Calculated properties

According to transition-state theory on r2SCAN+rVV10 (no better than guessing on published processes), the initial uptake of tricarbonyl(trimethylenemethane)ruthenium with no inhibitor on bare tetragonal W2N(001), of the β-Mo2N type versus amorphous SiO2 with 4.1 OH per nm² (partial pressure of the precursor: 10 Pa) (remark: this method missed its lab check on sticking probabilities; first steps on ideal surfaces, not a film's selectivity; one patch of a glass that a learned potential made; the limits are for a further step that takes 1 s or no time; the reference surface relaxed to a lower form; the slab has a lower form; this approach missed its lab check on selectivity; uptake on W2N(001) may be too high) has a lower limit of log10 of the uptake rate on W2N(001) over that on SiO2 at 250 °C of 7.3, a lower limit of log10 of the uptake rate on W2N(001) over that on SiO2 at 350 °C of 7.0, an upper limit of log10 of the uptake rate on W2N(001) over that on SiO2 at 250 °C of 8.8 and an upper limit of log10 of the uptake rate on W2N(001) over that on SiO2 at 350 °C of 10.3.